First-principles data

At the r2SCAN molecular dynamics level, the recoil ejection of Al from the surface of fluorinated α-Al2O3(0001), with 5.1 terminal F and 5.1 bridging F per nm² (kick along the outward normal to the Al atom, which has 5 Al-O and 1 Al-F bonds to the surface and lies 3.24 Å below the highest atom, 1.37 nm² cell at 0 K) (remark: not checked against measurements; it probably comes clear as an ion, and the cost of making it neutral is counted; it probably has to squeeze past another atom) shows a critical recoil energy of 24.6 eV and a ratio of the recoil energy threshold to the removal energy with atoms held fixed of 1.47. According to r2SCAN molecular dynamics, the recoil ejection of Sn from the surface of rutile-phase SnO2(110), bare (momentum imparted along the outward normal to Sn lying 1.59 Å below the uppermost atom and held to the surface by 5 Sn-O bonds, 1.29 nm² surface cell at 0 K) (remark: not checked against measurements) has a critical recoil energy of 15.4 eV and a ratio of the recoil energy threshold to the removal energy with atoms held fixed of 1.04.